| compound | case | method | remark | result |
|---|---|---|---|---|
| Er-doped tetragonal (P42/nmc) HfO₂ with Er on 6.25% of cation sites and compensating vacancies on 1.56% of O sites | lattice-matched to the polar phase's (111) plane under +2% biaxial strain, own minimum-energy orientation, cation disorder from a single Hf₃₀Er₂O₆₃ SQS | r2SCAN+rVV10 | the tetragonal cell is distorted, and is tetragonal only on average | mean Bader charge of Er 2.23 e; mean Bader charge of Hf 2.73 e; mean Bader charge of O -1.37 e |
| O-deficient, Er-doped monoclinic Hf₀.₅Zr₀.₅O₂ (P21/c), 6.25% of cation sites holding Er and 1.56% of O sites empty for charge neutrality | lattice-matched to the polar phase's (111) plane under +2% biaxial strain, own minimum-energy orientation, cation disorder from a single Hf₁₅Zr₁₅Er₂O₆₃ SQS | r2SCAN+rVV10 | - | mean Bader charge of Er 2.20 e; mean Bader charge of Hf 2.71 e; mean Bader charge of Zr 2.67 e; mean Bader charge of O -1.35 e |
| Er-substituted polar orthorhombic ZrO₂ with Er on 18.8% of cation sites and 4.69% of the O sites vacant to compensate it | fully relaxed, single Zr₂₆Er₆O₆₁ SQS | r2SCAN+rVV10 | the polar phase is strongly distorted; a more distorted form of the stress-free polar phase is lower | mean Bader charge of Er 2.20 e; mean Bader charge of Zr 2.68 e; mean Bader charge of O -1.36 e |